Computed values

| Compound | Symmetry | Theory | D(E) averaged from about 0.4 eV below to about 0.4 eV above EF [states/eV per atom] | Spin polarization ratio near the Fermi energy [%] | Largest single-site spin moment (m_max) [μ_B] |
|---|---|---|---|---|---|
| MnCu3O4 | Fmmm | WC | 0.483 | 13.73 | 3.442 |